Calculated properties

Crystal, Space group, Method, Absorptive part of the interband relative permittivity at 0.5 eV, Absorptive part of the interband relative permittivity at 0.75 eV, Absorptive part of the interband relative permittivity at 1 eV, Absorptive part of the interband relative permittivity at 1.25 eV, Absorptive part of the interband relative permittivity at 1.5 eV, Absorptive part of the interband relative permittivity at 2 eV
Ag4 Ca2 In3, #164, r2SCAN meta-GGA, 81, 48, 46, 39, 31, 15
Nb5 O1 Pt3, #193, r2SCAN meta-GGA, 109, 71, 46, 33, 31, 26
Cu1 Ni2 Pt1, #65, r2SCAN meta-GGA, 104, 49, 39, 30, 25, 18
Au7 Zn2, #164, r2SCAN meta-GGA, 88, 26, 14, 8.0, 4.9, 3.5